Simulation summary

## amorphous In-Ga-Zn oxide (In:Ga:Zn = 10:1:1), O atom (neighbours Zn at 2.06 Å (which has 5 O), In at 2.10 Å (5 O), In at 2.17 Å (6 O), In at 2.19 Å (6 O)), defect-free, quenched sample 5, 1 eV broadening, energy scale calibrated to ZnO's measured peak
LAK with a full core hole on r²SCAN geometries results
remark: not checked against measurements; a learned potential made the glass
peak absorption cross section at the oxygen K edge (1st peak out of 3): 0.95 Mb
O K-edge XAS peak cross-section (peak 2 of 3): 0.59 Mb
σ$_{abs}$ at the 3rd of 3 O K-edge peaks: 0.62 Mb

## amorphous In2O3, O atom (neighbours In at 2.03 Å (which has 4 O), In at 2.13 Å (6 O), In at 2.15 Å (5 O)), defect-free, quenched sample 7, 1 eV broadening, energy scale calibrated to ZnO's measured peak
LAK with a full core hole on r²SCAN geometries results
remark: not checked against measurements; a learned potential made the glass
peak absorption cross section at the oxygen K edge (1st peak out of 3): 0.96 Mb
O K-edge XAS peak cross-section (peak 2 of 3): 0.64 Mb
σ$_{abs}$ at the 3rd of 3 O K-edge peaks: 0.39 Mb

## amorphous In-Ga mixed oxide with a molar In-to-Ga ratio of 1:2, mean spectrum of 8 random O atoms, defect-free, melt-quenched sample 8, broadened by 1 eV, energy scale aligned to the experimental peak of ZnO
r²SCAN with half a core hole results
remark: not checked against measurements; a learned potential made the glass
peak photoabsorption cross section in the single-peaked O K-edge spectrum: 1.09 Mb

## amorphous In-Ga-Zn-O (In:Ga:Zn = 2:1:3), O atom (of a hydroxyl; neighbours Ga at 1.98 Å (which has 4 O), Zn at 2.25 Å (5 O), In at 2.29 Å (6 O); H at 0.975 Å; 0.97 Å from the defect) at interstitial H (charge +1; as a hydroxyl; nearest metals Ga at 2.4 Å, Zn at 2.6 Å, Zn at 2.7 Å, In at 2.7 Å and Ga at 3.0 Å), broadened by 1 eV, energy scale aligned to the experimental peak of ZnO
r²SCAN with half a core hole results
remark: not checked against measurements; a learned potential made the glass
peak absorption cross section at the oxygen K edge (1st peak out of 2): 1.11 Mb
O K-edge XAS peak cross-section (peak 2 of 2): 1.63 Mb

## amorphous Ga-Zn oxide (Ga:Zn = 5:1), O atom (neighbours Ga at 1.89 Å (which has 6 O), Ga at 1.89 Å (4 O), Ga at 1.94 Å (4 O)), defect-free, quenched sample 6, 1 eV broadening, energy scale calibrated to ZnO's measured peak
r²SCAN with a full core hole results
remark: not checked against measurements; a learned potential made the glass
peak absorption cross section at the oxygen K edge (1st peak out of 3): 1.01 Mb
O K-edge XAS peak cross-section (peak 2 of 3): 0.72 Mb
σ$_{abs}$ at the 3rd of 3 O K-edge peaks: 0.45 Mb

## amorphous Ga$_{2}$O$_{3}$ (a-Ga$_{2}$O$_{3}$), O atom (neighbours Ga at 1.82 Å (which has 4 O), Ga at 1.93 Å (5 O), Ga at 1.95 Å (5 O)), defect-free, melt-quenched sample 8, broadened by 1 eV, energy scale aligned to the experimental peak of ZnO
r²SCAN with a full core hole results
remark: not checked against measurements; a learned potential made the glass
peak absorption cross section at the oxygen K edge (1st peak out of 3): 1.14 Mb
O K-edge XAS peak cross-section (peak 2 of 3): 0.75 Mb
σ$_{abs}$ at the 3rd of 3 O K-edge peaks: 0.54 Mb

## amorphous In-Zn mixed oxide with a molar In-to-Zn ratio of 2:1, O atom (of a hydroxyl; neighbours In at 2.16 Å (which has 6 O), In at 2.17 Å (5 O), In at 2.33 Å (5 O); H at 0.990 Å; 0.99 Å from the defect) at interstitial H (charge +1; as a hydroxyl; nearest metals In at 2.6 Å, In at 2.6 Å, In at 2.7 Å, Zn at 2.8 Å and Zn at 2.9 Å), broadened by 1 eV, energy scale aligned to the experimental peak of ZnO
LAK with a full core hole on r²SCAN geometries results
remark: not checked against measurements; a learned potential made the glass
peak photoabsorption cross section in the single-peaked O K-edge spectrum: 1.46 Mb

## amorphous In-Ga-Zn-O (In:Ga:Zn = 1:1:2), O atom (neighbours Ga at 1.82 Å (which has 4 O), Zn at 1.93 Å (4 O), In at 2.04 Å (5 O)), defect-free, melt-quenched sample 5, broadened by 1 eV, energy scale aligned to the experimental peak of ZnO
LAK with a full core hole on r²SCAN geometries results
remark: not checked against measurements; a learned potential made the glass
peak absorption cross section at the oxygen K edge (1st peak out of 3): 0.80 Mb
O K-edge XAS peak cross-section (peak 2 of 3): 0.80 Mb
σ$_{abs}$ at the 3rd of 3 O K-edge peaks: 0.76 Mb

## amorphous In-Ga mixed oxide with a molar In-to-Ga ratio of 2:1, mean spectrum of 8 random O atoms, defect-free, melt-quenched sample 6, broadened by 1 eV, energy scale aligned to the experimental peak of ZnO
r²SCAN with a full core hole results
remark: not checked against measurements; a learned potential made the glass
peak absorption cross section at the oxygen K edge (1st peak out of 2): 0.99 Mb
O K-edge XAS peak cross-section (peak 2 of 2): 0.76 Mb

## amorphous In-Ga-Zn-O (In:Ga:Zn = 3:1:2), O atom (neighbours Zn at 1.98 Å (which has 4 O), Zn at 2.04 Å (4 O), In at 2.18 Å (5 O), In at 2.26 Å (5 O); 2.41 Å from the defect) at an O vacancy (charge +2; the missing O was bonded to 2 In and 1 Zn; nearest metals Zn at 2.2 Å, In at 2.6 Å, In at 2.6 Å, Zn at 2.9 Å and In at 3.1 Å), broadened by 1 eV, energy scale aligned to the experimental peak of ZnO
r²SCAN with a full core hole results
remark: not checked against measurements; a learned potential made the glass
peak absorption cross section at the oxygen K edge (1st peak out of 2): 1.17 Mb
O K-edge XAS peak cross-section (peak 2 of 2): 0.46 Mb

## amorphous In-Zn mixed oxide with a molar In-to-Zn ratio of 1:5, mean spectrum of 8 random O atoms, defect-free, melt-quenched sample 3, broadened by 1 eV, energy scale aligned to the experimental peak of ZnO
r²SCAN with half a core hole results
remark: not checked against measurements; a learned potential made the glass
peak absorption cross section at the oxygen K edge (1st peak out of 2): 0.90 Mb
O K-edge XAS peak cross-section (peak 2 of 2): 1.01 Mb

## amorphous Ga-Zn mixed oxide with a molar Ga-to-Zn ratio of 1:1, O atom (neighbours Ga at 1.87 Å (which has 4 O), Ga at 1.90 Å (3 O), Zn at 2.05 Å (4 O); 2.06 Å from the defect) at an O vacancy (charge 0; the missing O was bonded to 2 Ga and 1 Zn; nearest metals Ga at 1.4 Å, Zn at 1.9 Å, Ga at 2.0 Å, Ga at 3.3 Å and Ga at 3.4 Å), broadened by 1 eV, energy scale aligned to the experimental peak of ZnO
r²SCAN with a full core hole results
remark: not checked against measurements; a learned potential made the glass
peak photoabsorption cross section in the single-peaked O K-edge spectrum: 1.20 Mb

## amorphous In-Ga-Zn-O (In:Ga:Zn = 1:4:1), O atom (neighbours Ga at 1.87 Å (which has 4 O), Ga at 1.89 Å (5 O), Ga at 2.14 Å (6 O)), defect-free, melt-quenched sample 6, broadened by 1 eV, energy scale aligned to the experimental peak of ZnO
LAK with a full core hole on r²SCAN geometries results
remark: not checked against measurements; a learned potential made the glass
peak absorption cross section at the oxygen K edge (1st peak out of 3): 1.03 Mb
O K-edge XAS peak cross-section (peak 2 of 3): 0.69 Mb
σ$_{abs}$ at the 3rd of 3 O K-edge peaks: 0.40 Mb

## low-density a-InGaZnO$_{4}$ (ρ = 5.24 g/cm³), O atom (of a hydroxyl; neighbours Ga at 1.88 Å (which has 4 O), In at 2.18 Å (6 O); H at 0.969 Å; 0.97 Å from the defect) at interstitial H (charge +1; as a hydroxyl; nearest metals Ga at 2.4 Å, In at 2.6 Å, Zn at 2.7 Å, Ga at 2.9 Å and Zn at 3.4 Å), broadened by 1 eV, energy scale aligned to the experimental peak of ZnO
LAK with a full core hole on r²SCAN geometries results
remark: not checked against measurements; a learned potential made the glass
peak absorption cross section at the oxygen K edge (1st peak out of 3): 1.78 Mb
O K-edge XAS peak cross-section (peak 2 of 3): 0.81 Mb
σ$_{abs}$ at the 3rd of 3 O K-edge peaks: 0.52 Mb

## amorphous Ga-Zn mixed oxide with a molar Ga-to-Zn ratio of 1:2, O atom (neighbours Zn at 1.91 Å (which has 4 O), Zn at 1.93 Å (4 O), Zn at 2.02 Å (4 O), Zn at 2.03 Å (4 O)), defect-free, melt-quenched sample 7, broadened by 1 eV, energy scale aligned to the experimental peak of ZnO
r²SCAN with half a core hole results
remark: not checked against measurements; a learned potential made the glass
peak absorption cross section at the oxygen K edge (1st peak out of 3): 1.45 Mb
O K-edge XAS peak cross-section (peak 2 of 3): 0.45 Mb
σ$_{abs}$ at the 3rd of 3 O K-edge peaks: 0.42 Mb

## amorphous In-Zn oxide (In:Zn = 5:1), O atom (neighbours Zn at 2.02 Å (which has 5 O), In at 2.14 Å (6 O), In at 2.24 Å (5 O), In at 2.29 Å (5 O)), defect-free, quenched sample 4, 1 eV broadening, energy scale calibrated to ZnO's measured peak
r²SCAN with a full core hole results
remark: not checked against measurements; a learned potential made the glass
peak absorption cross section at the oxygen K edge (1st peak out of 3): 1.28 Mb
O K-edge XAS peak cross-section (peak 2 of 3): 0.64 Mb
σ$_{abs}$ at the 3rd of 3 O K-edge peaks: 0.43 Mb

## amorphous In-Ga-Zn-O (In:Ga:Zn = 2:1:2), O atom (neighbours Zn at 1.96 Å (which has 4 O), Zn at 2.09 Å (4 O), In at 2.18 Å (5 O), In at 2.20 Å (5 O)), defect-free, melt-quenched sample 5, broadened by 1 eV, energy scale aligned to the experimental peak of ZnO
r²SCAN with a full core hole results
remark: not checked against measurements; a learned potential made the glass
peak absorption cross section at the oxygen K edge (1st peak out of 3): 0.81 Mb
O K-edge XAS peak cross-section (peak 2 of 3): 0.85 Mb
σ$_{abs}$ at the 3rd of 3 O K-edge peaks: 0.83 Mb

## amorphous In-Ga-Zn-O (In:Ga:Zn = 2:1:1), O atom (neighbours Ga at 1.85 Å (which has 4 O), Zn at 1.99 Å (4 O), In at 2.07 Å (4 O); 2.1 Å from the defect) at an O vacancy (charge +2; the missing O was bonded to 2 In and 1 Zn; nearest metals In at 2.5 Å, In at 2.5 Å, Zn at 2.6 Å, Ga at 2.7 Å and Ga at 3.4 Å), broadened by 1 eV, energy scale aligned to the experimental peak of ZnO
LAK with a full core hole on r²SCAN geometries results
remark: not checked against measurements; a learned potential made the glass
peak absorption cross section at the oxygen K edge (1st peak out of 3): 1.16 Mb
O K-edge XAS peak cross-section (peak 2 of 3): 0.50 Mb
σ$_{abs}$ at the 3rd of 3 O K-edge peaks: 0.51 Mb

## amorphous Ga-Zn mixed oxide with a molar Ga-to-Zn ratio of 2:1, O atom (neighbours Ga at 1.85 Å (which has 4 O), Ga at 1.92 Å (4 O), Ga at 1.96 Å (5 O); 2.21 Å from the defect) at an O vacancy (charge +2; the missing O was bonded to 3 Ga; nearest metals Ga at 2.0 Å, Ga at 2.2 Å, Ga at 2.4 Å, Zn at 3.1 Å and Ga at 3.1 Å), broadened by 1 eV, energy scale aligned to the experimental peak of ZnO
r²SCAN with half a core hole results
remark: not checked against measurements; a learned potential made the glass
peak absorption cross section at the oxygen K edge (1st peak out of 3): 1.27 Mb
O K-edge XAS peak cross-section (peak 2 of 3): 0.89 Mb
σ$_{abs}$ at the 3rd of 3 O K-edge peaks: 0.53 Mb

## amorphous In-Ga oxide (In:Ga = 1:1), O atom (neighbours Ga at 1.81 Å (which has 4 O), In at 2.07 Å (6 O), In at 2.17 Å (5 O)), defect-free, quenched sample 5, 1 eV broadening, energy scale calibrated to ZnO's measured peak
LAK with a full core hole on r²SCAN geometries results
remark: not checked against measurements; a learned potential made the glass
peak absorption cross section at the oxygen K edge (1st peak out of 4): 0.82 Mb
O K-edge XAS peak cross-section (peak 2 of 4): 0.90 Mb
σ$_{abs}$ at the 3rd of 4 O K-edge peaks: 0.62 Mb
cross section at the 4th of 4 maxima in the O K-edge XANES: 0.56 Mb

## amorphous Ga-Zn oxide (Ga:Zn = 1:5), O atom (neighbours Zn at 1.98 Å (which has 4 O), Zn at 2.00 Å (4 O), Zn at 2.03 Å (4 O), Zn at 2.04 Å (4 O)), defect-free, quenched sample 4, 1 eV broadening, energy scale calibrated to ZnO's measured peak
r²SCAN with half a core hole results
remark: not checked against measurements; a learned potential made the glass
peak absorption cross section at the oxygen K edge (1st peak out of 3): 1.44 Mb
O K-edge XAS peak cross-section (peak 2 of 3): 1.27 Mb
σ$_{abs}$ at the 3rd of 3 O K-edge peaks: 0.50 Mb

## amorphous In-Zn oxide (In:Zn = 1:1), O atom (of a hydroxyl; neighbours Zn at 2.07 Å (which has 4 O), Zn at 2.07 Å (4 O), Zn at 2.07 Å (4 O); H at 0.987 Å; 0.99 Å from the defect) at interstitial H (charge +1; as a hydroxyl; nearest metals Zn at 2.3 Å, Zn at 2.3 Å, Zn at 2.6 Å, Zn at 2.9 Å and In at 3.0 Å), 1 eV broadening, energy scale calibrated to ZnO's measured peak
r²SCAN with half a core hole results
remark: not checked against measurements; a learned potential made the glass
peak absorption cross section at the oxygen K edge (1st peak out of 2): 1.54 Mb
O K-edge XAS peak cross-section (peak 2 of 2): 0.61 Mb

## amorphous In-Ga-Zn-O (In:Ga:Zn = 1:1:4), O atom (neighbours Zn at 1.99 Å (which has 4 O), Zn at 2.07 Å (3 O), In at 2.11 Å (5 O), In at 2.22 Å (6 O); 3.22 Å from the defect) at an O vacancy (charge 0; the missing O was bonded to 4 Zn; nearest metals Zn at 1.6 Å, Zn at 1.7 Å, Zn at 1.8 Å, Zn at 1.8 Å and Ga at 3.5 Å), broadened by 1 eV, energy scale aligned to the experimental peak of ZnO
r²SCAN with a full core hole results
remark: not checked against measurements; a learned potential made the glass
peak absorption cross section at the oxygen K edge (1st peak out of 3): 1.00 Mb
O K-edge XAS peak cross-section (peak 2 of 3): 0.70 Mb
σ$_{abs}$ at the 3rd of 3 O K-edge peaks: 0.50 Mb

## amorphous In-Ga-Zn-O (In:Ga:Zn = 2:2:1), O atom (neighbours Ga at 1.94 Å (which has 5 O), In at 2.05 Å (4 O), In at 2.17 Å (6 O), In at 2.34 Å (6 O)), defect-free, melt-quenched sample 7, broadened by 1 eV, energy scale aligned to the experimental peak of ZnO
r²SCAN with a full core hole results
remark: not checked against measurements; a learned potential made the glass
peak absorption cross section at the oxygen K edge (1st peak out of 2): 0.75 Mb
O K-edge XAS peak cross-section (peak 2 of 2): 0.95 Mb

## amorphous In-Ga-Zn-O (In:Ga:Zn = 5:1:3), O atom (neighbours Ga at 1.79 Å (which has 4 O), Zn at 1.92 Å (5 O), In at 2.20 Å (6 O)), defect-free, melt-quenched sample 5, broadened by 1 eV, energy scale aligned to the experimental peak of ZnO
r²SCAN with a full core hole results
remark: not checked against measurements; a learned potential made the glass
peak absorption cross section at the oxygen K edge (1st peak out of 2): 1.07 Mb
O K-edge XAS peak cross-section (peak 2 of 2): 0.72 Mb

## amorphous In-Ga-Zn-O (In:Ga:Zn = 2:3:1), O atom (neighbours Zn at 1.97 Å (which has 5 O), Ga at 1.98 Å (5 O), In at 2.24 Å (5 O), In at 2.41 Å (5 O)), defect-free, melt-quenched sample 4, broadened by 1 eV, energy scale aligned to the experimental peak of ZnO
r²SCAN with a full core hole results
remark: not checked against measurements; a learned potential made the glass
peak absorption cross section at the oxygen K edge (1st peak out of 4): 1.08 Mb
O K-edge XAS peak cross-section (peak 2 of 4): 0.82 Mb
σ$_{abs}$ at the 3rd of 4 O K-edge peaks: 0.68 Mb
cross section at the 4th of 4 maxima in the O K-edge XANES: 0.43 Mb

## amorphous In-Ga mixed oxide with a molar In-to-Ga ratio of 1:5, O atom (of a hydroxyl; neighbours Ga at 1.94 Å (which has 5 O), Ga at 2.02 Å (5 O); H at 0.974 Å; 0.97 Å from the defect) at interstitial H (charge +1; as a hydroxyl; nearest metals Ga at 2.4 Å, Ga at 2.5 Å, Ga at 2.9 Å, In at 3.0 Å and Ga at 3.1 Å), broadened by 1 eV, energy scale aligned to the experimental peak of ZnO
r²SCAN with half a core hole results
remark: not checked against measurements; a learned potential made the glass; includes a lasting rearrangement of the glass
peak absorption cross section at the oxygen K edge (1st peak out of 3): 0.99 Mb
O K-edge XAS peak cross-section (peak 2 of 3): 1.66 Mb
σ$_{abs}$ at the 3rd of 3 O K-edge peaks: 0.87 Mb

## amorphous In-Ga-Zn-O (In:Ga:Zn = 1:2:1), O atom (neighbours Ga at 1.83 Å (which has 4 O), Ga at 1.95 Å (6 O), Zn at 1.98 Å (5 O)), defect-free, melt-quenched sample 8, broadened by 1 eV, energy scale aligned to the experimental peak of ZnO
LAK with a full core hole on r²SCAN geometries results
remark: not checked against measurements; a learned potential made the glass
peak absorption cross section at the oxygen K edge (1st peak out of 3): 1.10 Mb
O K-edge XAS peak cross-section (peak 2 of 3): 0.74 Mb
σ$_{abs}$ at the 3rd of 3 O K-edge peaks: 0.40 Mb

## amorphous In-Ga-Zn-O (In:Ga:Zn = 1:3:2), O atom (neighbours Ga at 1.85 Å (which has 4 O), Ga at 1.89 Å (4 O), Ga at 1.98 Å (5 O), In at 2.49 Å (6 O); 2.43 Å from the defect) at an O vacancy (charge +2; the missing O was bonded to 1 In, 2 Ga and 1 Zn; nearest metals In at 2.0 Å, Ga at 2.3 Å, Zn at 2.4 Å, Ga at 2.4 Å and In at 2.7 Å), broadened by 1 eV, energy scale aligned to the experimental peak of ZnO
r²SCAN with a full core hole results
remark: not checked against measurements; a learned potential made the glass; includes a lasting rearrangement of the glass
peak absorption cross section at the oxygen K edge (1st peak out of 3): 1.28 Mb
O K-edge XAS peak cross-section (peak 2 of 3): 0.98 Mb
σ$_{abs}$ at the 3rd of 3 O K-edge peaks: 0.71 Mb

## amorphous In-Zn mixed oxide with a molar In-to-Zn ratio of 1:2, O atom (of a hydroxyl; neighbours In at 2.10 Å (which has 6 O), Zn at 2.11 Å (4 O), Zn at 2.43 Å (5 O); H at 0.968 Å; 0.97 Å from the defect) at interstitial H (charge +1; as a hydroxyl; nearest metals Zn at 2.5 Å, In at 2.6 Å, Zn at 2.6 Å, Zn at 2.6 Å and In at 3.0 Å), broadened by 1 eV, energy scale aligned to the experimental peak of ZnO
r²SCAN with half a core hole results
remark: not checked against measurements; a learned potential made the glass; includes a lasting rearrangement of the glass
peak absorption cross section at the oxygen K edge (1st peak out of 3): 1.27 Mb
O K-edge XAS peak cross-section (peak 2 of 3): 0.89 Mb
σ$_{abs}$ at the 3rd of 3 O K-edge peaks: 0.79 Mb

## amorphous In-Ga-Zn-O (In:Ga:Zn = 3:2:1), O atom (neighbours Zn at 1.95 Å (which has 5 O), In at 2.15 Å (5 O), In at 2.17 Å (5 O), In at 2.22 Å (6 O)), defect-free, melt-quenched sample 8, broadened by 1 eV, energy scale aligned to the experimental peak of ZnO
r²SCAN with half a core hole results
remark: not checked against measurements; a learned potential made the glass
peak absorption cross section at the oxygen K edge (1st peak out of 3): 1.10 Mb
O K-edge XAS peak cross-section (peak 2 of 3): 1.15 Mb
σ$_{abs}$ at the 3rd of 3 O K-edge peaks: 0.88 Mb